Simulation summary

* PbNi3SnS2 (space group R-3m), -1.2% biaxial strain in the (0001) plane: GGA-PBE volume per atom 17.4 A^3/atom
* ordered W0.25Mo0.75N (space group Fmm2, orthorhombic): r²SCAN near-Fermi-level density of states (DOS, window half-width ≈ 0.4 eV) 0.423 states/eV per atom, E − E(C2/m ordering) -0.028 meV/atom
* Mg4ZnCdO6 (space group Pm), -1% biaxial strain in the (001) plane: GGA-PBEsol effective mass of electrons 0.29 m_0
* LiYInP2 (space group Pmmm, orthorhombic): GGA-PBEsol volume per atom 18.6 A^3/atom
* ScIr6AsP3 (space group P-6, hexagonal): GGA-PBEsol (remark: doubtful: it includes the strain energy of another functional's geometry) ΔE_f -0.54 eV/atom
* zinc blende carborundum: LDA ΔE (vs. P3m1 phase) -804.2 meV/atom
* Sn3ZnO4, 2D sheet: r²SCAN+rVV10 (remark: doubtful) conduction band minimum below the vacuum level 2.75 eV
* perovskite potassium bismuthate: GGA-PBE volume per atom 15.7 A^3/atom
* Sr2ZrSnO6 (space group Fm-3m): PBEsol+U computed lowest direct bandgap 4.012 eV
* Li2TaNbO6 (space group R3, rhombohedral), (0001) plane strained biaxially by -1.5%: GGA-PBE (0001) out-of-plane strain 0.895 %
* Li2MnCoP2 (space group P-4m2), -0.5% biaxial strain in the (001) plane: GGA-PBE (remark: without LO-TO splitting) ω_max(Γ) 415 cm^-1
* Sr2SnS4 (space group Ama2, orthorhombic): r²SCAN d_max from S to its first coordination shell 2.426 Å
* In2BSb3 (space group P-3m1, trigonal): GGA-PBEsol volume per atom 23.3 A^3/atom
* Th2Ge (space group I4/mcm, tetragonal): r²SCAN+SOC volume per atom 27.9 A^3/atom
* Ba3HfTi2O9 (space group P4/mmm, tetragonal), 15 GPa: r²SCAN effective mass of electrons 0.66 m_0
* InAl2As2Sb (space group Cm, monoclinic): GGA-PBEsol ΔE_f -0.23 eV/atom